Compound, System, Functional, Remark, Result
Cl interfacial diffusion along the coincidence boundary between Cu(111) and 3C-SiC(111) terminated by Si, "13:9 coincidence cell, rotation angle 13.9°, SiC strained by -1.4% and -1.4%", RPBE, the same calculation in r2SCAN missed its lab check; an idealized interface, "ΔE_seg (reference: most stable solute site in bulk Cu, negative = segregation favored) -1.47 eV"
Ru at the Σ11 (332)[1-10] symmetric tilt grain boundary in fcc Cu, 0.83 solute atoms per nm², r2SCAN, this method missed its lab check, energy change on moving the solute from its most stable bulk Cu site to the most stable segregation site (negative if bound) -0.06 eV